{"compound": "LiAgScAlSe4", "space_group": "Ama2", "method": "PET-MAD-S 1.6 (machine-learned potential)", "compression modulus [GPa]": 39}
{"compound": "MgIn2HfN4", "space_group": "P2/m", "method": "PET-MAD-S 1.6 (machine-learned potential)", "compression modulus [GPa]": 198}
{"compound": "1T-tungsten disulfide", "space_group": "P-3m1", "measured": "WS2 (P63/mmc): bulk modulus = 61 GPa", "method": "GFN1-xTB (tight binding)", "compression modulus [GPa]": 64}
{"compound": "Ba2AsBr", "space_group": "R-3m", "method": "DFT (PBEsol)", "compression modulus [GPa]": 28}
{"compound": "Ta7Pd6", "space_group": "R-3m", "method": "r2SCAN meta-GGA", "compression modulus [GPa]": 229}
{"compound": "CdI2-type zirconium diselenide", "system": "0.5 GPa", "method": "HSE06+D3(BJ)", "compression modulus [GPa]": 47}
{"compound": "ordered CdS0.75Te0.25", "space_group": "Pm", "method": "PET-OMat-S (machine-learned potential)", "compression modulus [GPa]": 47}
{"compound": "Ru8Si", "space_group": "I4/mmm", "method": "r2SCAN meta-GGA", "compression modulus [GPa]": 303}
{"compound": "TiCo2Ni", "space_group": "I-4m2", "method": "SevenNet-l3i5 (machine-learned potential)", "compression modulus [GPa]": 179}
{"compound": "Co5RuCu", "space_group": "I4mm", "method": "SevenNet-0 (machine-learned potential)", "compression modulus [GPa]": 161}
{"compound": "Nb7Sn", "space_group": "I4/mmm", "method": "DFT (PBEsol)", "compression modulus [GPa]": 174}
{"compound": "LuMn6Se8", "space_group": "Fm-3m", "method": "PET-OMat-S (machine-learned potential)", "remark": "not the ground state", "compression modulus [GPa]": 37}
{"compound": "Cu4In3Bi", "space_group": "C2/m", "method": "PET-MAD-S 1.6 (machine-learned potential)", "compression modulus [GPa]": 77}
{"compound": "RbCaClBr2", "space_group": "Cmcm", "system": "same cell size and shape as KCaClBr2", "method": "PET-MAD-S 1.6 (machine-learned potential)", "compression modulus [GPa]": 27}
{"compound": "NbInF3", "space_group": "Pm-3m", "method": "MACE-MPA-0 (machine-learned potential)", "compression modulus [GPa]": 57}
{"compound": "Mg2TiHg", "space_group": "P4/mmm", "method": "r2SCAN meta-GGA", "compression modulus [GPa]": 75}
{"compound": "Sc3CrN", "space_group": "Pm-3m", "method": "r2SCAN meta-GGA", "remark": "not the ground state", "compression modulus [GPa]": 103}
{"compound": "Sn4Pb", "space_group": "P-3m1", "system": "same cell size and shape as In4Pb", "method": "MACE-MPA-0 (machine-learned potential)", "compression modulus [GPa]": 43}
{"compound": "Y2Co2CPb2", "space_group": "C2/m", "method": "PET-OMat-S (machine-learned potential)", "compression modulus [GPa]": 74}
{"compound": "Nb4CuTe8", "space_group": "F-43m", "system": "same cell size and shape as V4CuTe8", "method": "DFT (PBEsol)", "compression modulus [GPa]": 98}
{"compound": "Ni3Pb4", "space_group": "R-3m", "method": "MACE-MPA-0 (machine-learned potential)", "compression modulus [GPa]": 69}
{"compound": "ZnHg5S2Te4", "space_group": "P3m1", "method": "Stillinger-Weber (force field)", "compression modulus [GPa]": 50}
{"compound": "CaMgAg4Si2S8", "space_group": "Amm2", "method": "PET-OMat-S (machine-learned potential)", "compression modulus [GPa]": 54}
{"compound": "copper molybdate", "space_group": "C2/c", "measured": "CuMoO4 (γ, P-1): bulk modulus = 68 GPa (third-order Birch-Murnaghan fit, B' = 3.1, high-pressure powder XRD)", "method": "PET-OMat-S (machine-learned potential)", "compression modulus [GPa]": 67}